Q: What does r2SCAN+rVV10 give for Pd(001) in contact with Sn-terminated SrSnO3(010) (remark: this method failed a lab check: a work of adhesion's change between two substrates)?
A: The interfacial work of separation is 1.86 J/m^2, the work of adhesion (lesser of the work of separation and twice the metal surface energy) is 1.86 J/m^2 and the wetting angle θ is 96 deg.

Task: estimate the r2SCAN+rVV10 result for SrNiF6(11-20) on top of Ba3In2O6(001).
Answer: interfacial work of separation 0.77 J/m^2, closest atomic contact across the interface 2.68 angstrom and dipole potential step across the interface 3.10 eV

Task: estimate the r2SCAN+rVV10 result for Cr(100) on top of hexagonal BN(0001) (remark: this method failed a lab check: work of separation).
Answer: interfacial work of separation 0.53 J/m^2

Task: estimate the r2SCAN+rVV10 result for CaCd2Sb2(0001) on top of RbTbS2(0001).
Answer: interfacial work of separation 0.22 J/m^2, closest atomic contact across the interface 3.62 angstrom and dipole potential step across the interface 1.64 eV